Computed values

According to DFT-r2SCAN, Ge3 La1 Pd1 (space group I4mm, #107) has a V/N of 20.3 Å^3/atom.
At the r2SCAN+rVV10 level, K1 La1 S2 (space group R-3m, #166) shows a magnetic moment of 0.00 μB per atom.
At the r2SCAN+rVV10 level, defect chalcopyrite HgGa2Te4 shows a V/N of 31.8 Å^3/atom.
According to DFT-r2SCAN, Nb1 O6 Rb1 Sr1 Ti1 (space group Pm, #6) has a density of 5.30 g cm⁻³, an E_compound − E_competing phases of 25 meV/atom and a cohesive energy (E_coh) of 6.14 eV/atom.